Calculated properties

optB88-vdW run on MoTaS2Se2 (P-6m2), on the lattice of MoVS2Se2 finished: calculated energy band gap = 0.00 eV
revTPSS run on zirconium vanadium nitride (ZrV2N) (Cmmm), at 15 GPa finished: DOS within ~0.2 eV of EF = 0.868 states/eV per atom, average Fermi velocity = 2.348 10⁵ m/s
HSE06 run on In3ZnAsSe4 (P1), P1 order with 44% unlike pairs finished: energy relative to the P1 ordering with 50% unlike pairs = 4.871 meV atom⁻¹
r2SCAN run on WCrNi intermetallic (Imma), +2% biaxial strain in the (010) plane, other dimensions held finished: average nearest-neighbor distance = 2.494 Å, minimum first-shell coordination distance d_min of Cr = 2.329 Å, longest Cr bond length in the first coordination shell = 2.409 Å
rev-vdW-DF2 run on H2MnO2 (C2/m), -3% biaxial strain in the (001) plane finished: length of lattice vector a = 5.550 Å, cell length b = 3.218 Å, unit cell dimension c = 4.734 Å, crystallographic density Dx = 3.494 g/cm³, average nearest-neighbor distance = 1.217 Å, minimum first-shell coordination distance d_min of H = 0.980 Å [experiment: unstrained H2MnO2 (pyrochroite, P-3m1): density 3.258 g/cm³ (291 K, specific gravity)]
MACE-MPA-0 (machine-learned potential) run on HgCoS2 (R-3m) (remark: doubtful: it relaxed to a cell whose proportions differ from the given one's by over 8%) finished: wavenumber of the lowest-lying optical phonon at the Brillouin zone centre (negative if imaginary) = 19.26 1/cm
vdW-DF3-opt2 run on Sn2BO3Br (P321) finished: hole conductivity effective mass (directional harmonic mean) = 1.077 mₑ
PBEsol run on K2Se5 (dipotassium pentaselenide) (C2/m) finished: electron effective mass = 0.25 mₑ
r2SCAN run on Rh8Au intermetallic (I4/mmm), on the lattice of Rh8Ni finished: DOS within ~0.2 eV of EF = 1.377 states/eV per atom
HSE06 run on corundum-type V2O3 (R-3c), +2% uniaxial strain along [11-20] finished: largest on-site spin moment = 1.899 μB [experiment: unstrained V2O3 (R-3c): ordered moment 1.2 μB (for V)]
PBEsol run on Ag9InSn2 intermetallic (P-6m2) finished: volume = 18.6 Å3/atom
PBEsol run on ordered Cd0.2Hg0.8Se0.4Te0.6 (C2/m) finished: DOS within ~0.2 eV of EF = 0.480 states/eV per atom
HSE06 run on barium titanium hydride (BaTiH4) (R-3m) (remark: without LO-TO splitting) finished: highest-frequency Γ mode without LO–TO splitting = 1580 1/cm
SG4 run on Pb2Zn3SeTe4 (I4mm) (remark: doubtful: it includes the strain energy of another functional's geometry) finished: formation energy per atom = -0.13 eV per atom
rev-vdW-DF2 run on AsCl3 (butter of arsenic) (R-3), at 8 GPa finished: calculated minimum direct band gap = 2.750 eV
r2SCAN run on Nb6V (R-3), -0.75% biaxial strain in the (0001) plane finished: DOS within ~0.2 eV of EF = 1.442 states/eV per atom, elastic strain energy = 1.116 meV atom⁻¹, mean in-plane stress σ∥ (positive = tensile) = -1.218 GPa
HSE06 run on ordered Cd0.75Mg0.25S0.5Te0.5 (Pmm2) finished: calculated energy band gap = 1.69 eV
rev-vdW-DF2+U run on strontium iron tantalum oxide (Sr2FeTaO6) (P4/mmm), +3% biaxial strain in the (001) plane finished: magnetic moment per atom = 0.50 Bohr magnetons per atom
PET-OMat-S+D3(BJ) (machine-learned potential) run on potassium lead bromide (K2PbBr6) (I4/m) finished: elastic constant C44 = 7.10 GPa, Hill-averaged Poisson ratio = 0.334, polycrystalline longitudinal sound velocity = 2.288 km/s, polycrystalline shear wave velocity = 1.142 km/s, Debye temperature from elastic constants = 118.7 K
SevenNet-l3i5 (machine-learned potential) run on strontium nickel germanide (SrNiGe2) (Cmcm) finished: formation energy per atom = -0.54 eV per atom
PBEsol run on ordered Ba0.5Sr0.5Ga2O4 (P1), on the lattice of BaSrAl4O8 finished: calculated energy band gap = 3.19 eV
HISS run on dysprosium silver selenide (DyAgSe2) (R-3m) (remark: doubtful: the run may have ended in a false, metastable or unconverged electronic or spin state) finished: calculated energy band gap = 0.00 eV
HSE06+D3(BJ) run on C8H20Cu2I2N4S4 (P-1), at 1 GPa (remark: doubtful: the cell may not be fully relaxed) finished: electron effective mass = 9.08 mₑ
TM run on barium lanthanum oxide (Ba2La2O5) (P4/mmm) finished: calculated minimum direct band gap = 1.964 eV
HSE06 run on Ag4Cd4Bi intermetallic (I4/mmm) finished: volume = 20.7 Å3/atom
PBEsol run on NiPt4Ag3 intermetallic (P3m1) (remark: doubtful) finished: magnetic moment per atom = 0.17 Bohr magnetons per atom
CHGNet 0.3.0 (machine-learned potential) run on Sc3CoPt2 intermetallic (P4/mmm), -0.75% biaxial strain in the (001) plane finished: volume = 17.1 Å3/atom
HSE06@PBE run on Ge3SeTe2 (P-3m1) finished: calculated energy band gap = 0.58 eV
GW (G0W0@PBEsol) run on Be2Hf (P6/mmm) finished: DOS within ~0.2 eV of EF = 0.513 states/eV per atom, average Fermi velocity = 5.352 10⁵ m/s
r2SCAN run on hafnium vanadium oxide (HfVO4) (C2/m) finished: calculated energy band gap = 0.90 eV
MACE-MPA-0 (machine-learned potential) run on Sc3CrHf3N8 (R-3m) (remark: without LO-TO splitting) finished: highest-frequency Γ mode without LO–TO splitting = 615 1/cm
rev-vdW-DF2 run on TlF (P63/mmc) finished: formation energy per atom = -1.71 eV per atom [experiment: TlF (Pbcm): formation enthalpy -74 kcal/mol, or -1.6 eV/atom (298 K)]